reaction Ru(acac)2(CO)2* → Ru(acac)(CO)2* + acac* on Ru(0001) precovered with 7.5 H per nm², 1.59 nm² cell, acac: acetylacetonate | harmonic transition-state theory on RPBE//rev-vdW-DF2 (remark: the saddle is mainly another motion than the bond's breaking; may be too fast, as any rise to the separated fragments isn't counted; the reactant is unbound in this method, so this means little) | lg(k_fwd/s⁻¹) at 200 °C 5.3 | lg(k_fwd/s⁻¹) at 300 °C 6.8 | lg(k_fwd/s⁻¹) at 400 °C 7.8
*MoO2Cl2 → *MoOCl2 + *O over Mo(111) | harmonic transition-state theory on rev-vdW-DF2 (remark: this method missed its lab check on barriers; it probably has a faster way to split) | lg(k_fwd/s⁻¹) at 200 °C 7.3 | lg(k_fwd/s⁻¹) at 300 °C 8.3 | lg(k_fwd/s⁻¹) at 400 °C 9.1 | lg(k_rev/s⁻¹) at 300 °C, site-normalised, unit coverages 6.4 | log10 of the reactive sticking coefficient at 300 °C 0.0
the reaction CN* → C* + N* on Rh(111) precovered with 5.0 CH3C per nm², 1.01 nm² cell | harmonic transition-state theory on r2SCAN+rVV10//rev-vdW-DF2 (remark: the same calculation in rev-vdW-DF2 missed its lab check on clean surfaces' barriers; the barrier may be too low, as DFT didn't follow the whole path; the slab's lower magnetic state isn't used) | lg(k_fwd/s⁻¹) at 200 °C -8.0 | lg(k_fwd/s⁻¹) at 300 °C -4.6 | lg(k_fwd/s⁻¹) at 400 °C -2.2 | lg(k_rev/s⁻¹) at 300 °C, site-normalised, unit coverages -4.5